DFT results

Compound  Space group  Functional  E − E(P-3m1) [meV/atom]
CsK2Br3  I4/mmm  r2SCAN meta-GGA  21.74
tetragonal ScAgTe2  P-4m2, tetragonal  rev-vdW-DF2  66.60
rhombohedral lanthana  R-3, rhombohedral  AM05  98.81